formula & symmetry & system & theory & result \\
\hline
RuPtGeSi & P21 & -1.5% (010) biaxial strain & DFT (PBE) & longest Ge bond length in the first coordination shell 3.133 Å; strain along the (010) plane normal 1.945 % \\
PtPdGeSi & P21/m & -0.5% (001) biaxial strain & DFT (PBE) & longest Ge bond length in the first coordination shell 2.946 Å; strain along the (001) plane normal 0.585 % \\
Pb2SiGe3 & Cm & +3.6% [001] uniaxial strain & DFT (PBEsol) & longest Ge bond length in the first coordination shell 2.744 Å; mean transverse strain ε_trans -1.124 % \\
TiNbSiGe & Pmmm & +1% [001] uniaxial strain & DFT (PBEsol) & longest Ge bond length in the first coordination shell 3.017 Å; mean transverse strain ε_trans -0.379 % \\
NbSi3C2Ge2 & Amm2 & under an applied pressure of 2.5 GPa & DFT (PBEsol) & longest Ge bond length in the first coordination shell 2.550 Å; ΔV/V0 -1.949 % \\
Ge2N2O & Cmc21 & - & DFT (PBE) & longest Ge bond length in the first coordination shell 1.861 Å \\
Te2GeO6 & P21/c & +2% uniaxial strain along [001] & DFT (PBEsol) & longest Ge bond length in the first coordination shell 1.905 Å; mean transverse strain ε_trans -0.649 % \\
Mg2CdGe3O6 & Cm & under an applied pressure of 9 GPa & DFT (PBEsol) & longest Ge bond length in the first coordination shell 2.086 Å; ΔV/V0 -14.66 % \\
Ge3Si & Pmn21 & -0.75% [001] uniaxial strain & DFT (PBEsol) & longest Ge bond length in the first coordination shell 2.469 Å \\
W2MoGe2Si4 & Cm & -4.5% [010] uniaxial strain & DFT (PBEsol) & longest Ge bond length in the first coordination shell 2.697 Å; mean transverse strain ε_trans 1.085 % \\
CuCo2Ge2 & Pmma & +0.8% (100) biaxial strain & DFT (PBE) & longest Ge bond length in the first coordination shell 2.667 Å; strain along the (100) plane normal -0.537 % \\
PtNiGeSi & P21/m & +1% [100] uniaxial strain & DFT (PBE) & longest Ge bond length in the first coordination shell 2.636 Å; mean transverse strain ε_trans -0.392 % \\